Crystal & Space group & Case & Method & Remark & Result \\
\hline
hexagonal La2O3 & #164 & substitutional Zn impurity at the La site, q = +1, S = 1, approx. Cs point group & DD-PBE0 on HSE06 geometries & a lower, rearranged state exists & N↑ − N↓ summed over all La atoms -0.02 electrons; N↑ − N↓ summed over all O atoms 2.02 electrons; N↑ − N↓ summed over all Zn atoms -0.01 electrons \\
zinc-blende SiGe & F-43m & Y on Si's site, an ordered alloy, charge 0, spin 1/2, about Cs symmetry, nucleus: Si with 4 Ge at 2.38 to 2.41 Å, 5.28 Å from the atom with the most spin, mean of 2 alike & PBEsol on HSE06 geometries & sensitive to the k-mesh & spin density integrated over the atom's Voronoi cell 0.008 electrons \\
H/Si(001)-(2×1) (fully covered apart from the reacting sites) & - & band of the rock of SiH3 bonded to Ge (2 modes per cell) at the reacting site after the step SiH3CH3(g) → SiH3* + CH3* (at the two atoms of one dimer (bare Si and bare Ge)), 2.4 nm² surface cell & r2SCAN+rVV10 & the product may have lower forms & intensity-weighted centroid of the harmonic frequencies 509 cm⁻¹; harmonic wavenumber after deuteration (H → D) 381 cm⁻¹ \\
W(110)-(2×1)-O (θ = 1/2, 3-fold hollow sites) & - & Si atom (in C3H9Si; bonded to 3 C, and to O of the surface) of the adsorbed product of the step SiMe3(NMe2) → SiMe3* + NMe2*, coverage = 0.88/nm2 & r2SCAN+rVV10 & the product may have lower forms & length of the Si–C bond 1.86 Å; bond length between adsorbate Si and surface O 1.72 Å; vertical distance above the highest heavy atom of the adsorbate-free surface 2.0 Å \\
extra Ir atom in amorphous phosphosilicate with eight Si per P & - & charge state +2, EF at midgap, averaged over the lowest-energy site of each cell & r2SCAN & not checked against measurements; the glass is a bond-switching model & heat of solution relative to bulk Ir 6.87 eV; solution energy relative to a free Ir atom -0.24 eV \\
periclase (MgO) & - & substitutional Sc impurity at the Mg site complexed with a substitutional Ti impurity at the Mg site, charge 0, spin 3/2, about C2v symmetry, nucleus: O with 5 Mg at 2.09 to 2.12 Å and 1 Sc at 2.22 Å, 4.59 Å from the atom with the most spin, mean of 2 alike & r2SCAN on HSE06 geometries & in a test radical the isotropic part was over 25% off the all-electron value & ¹⁷O isotropic hyperfine coupling constant -0.36 MHz; anisotropic ¹⁷O hyperfine coupling constant b (A∥ = a + 2b) -0.28 MHz \\
sinoite (Si2N2O) & - & substitutional F impurity at the O site complexed with a N antisite on the O site, charge +1, spin 1/2, about Cs symmetry, nucleus: N with 2 Si at 1.70 Å, part of the defect and with the most spin & r2SCAN on HSE06 geometries & - & ¹⁴N NQCC 5.23 MHz; spin density integrated over the atom's Voronoi cell 0.799 electrons \\
Al2SiO5 film on the GaN(0001) substrate & - & added Ge atom (bonded to 3 N at 2.02 to 2.06 Å; 0.6 Å into the GaN from the interface at the Ga face (0001) of GaN) at a Ga dangling bond (backed by three N) with Ge in place of the Ga (charge 0; 0.6 Å into the GaN from the interface at the Ga face (0001) of GaN) in a stack & PBEsol ΔSCF on HSE06 geometries & atoms' shifts narrowly missed their lab check; one small model of the interface & solid-minus-gas difference in germanium 2p binding energy, taken from the top of the GaN valence band for the solid and from the vacuum level for GeH4 gas -8.29 eV \\